When Si: the Si(001) surface with 1 B and 4 Cl added, structure d3e789 is calculated with PBEsol, the energy change from the start is -0.74 eV.
When Ge: the Ge(001) surface with 1 O, 2 P and 2 H added, structure 3928f6 is calculated with DFT (r2SCAN), the energy change from the start is -0.94 eV.
We ran DFT (r2SCAN) on HfO2: monoclinic HfO2 with 3 C and 1 Ti added, and 1 Hf and 1 O removed, in charge state +2, structure 029fd2 and found that its energy change from the start is -1.25 eV.
We ran PBEsol on SiO2: α-quartz with 3 Ge and 1 O added, and 3 Si removed, in charge state −2, structure 3a4723 and found that its energy change from the start is -1.18 eV.